{"formula": "HfSn3S8", "sg": "C2/m", "case": "sheet, 2 layers", "xc": "r²SCAN+D3(BJ)", "cleaving energy [J/m²]": 0.3}
{"formula": "alpha-plumbous oxide", "sg": "No. 129", "case": "two-dimensional structure, 2 layers thick", "xc": "rev-vdW-DF2", "cleaving energy [J/m²]": 0.3}
{"formula": "rhombohedral InGaSSe", "sg": "No. 160", "case": "two-dimensional structure, 4 layers thick", "xc": "SevenNet-0+D3(BJ) (machine-learned potential)", "cleaving energy [J/m²]": 0.3}
{"formula": "rhombohedral WSSe", "sg": "No. 160", "case": "two-dimensional structure, 2 layers thick", "xc": "SevenNet-l3i5+D3(BJ) (machine-learned potential)", "cleaving energy [J/m²]": 0.6}